{"formula": "MnFe5PtCo", "sg": "Amm2", "xc": "WC", "magnetic moment per atom [μ_B/atom]": 2.19}